At the r²SCAN+rVV10 level, a shorted capacitor of tetragonal (P4mm) PbZr0.5Ti0.5O3 (001) between Rh(001) electrodes (16 cation planes thick, ending in (Zr,Ti)O2 below and PbO above, ordered alloy, fcc Rh strained to fit the film, single domain, polarized toward the top interface, at the interface that the polarization points away from) (remark: not checked against measurements; the electrode is strained by up to 6.0%) shows a distance between the film's outermost cation plane and the first electrode plane of 2.43 Å, a rumpling of the electrode's first atomic plane of 0.41 Å, an electrode Bader charge (half nearest the interface) of 1.89 e/nm², an average net charge on the film's outermost oxygen atoms from Bader analysis of -1.16 e and a maximum height of the film's O atoms above its outermost cation plane of 0.33 Å.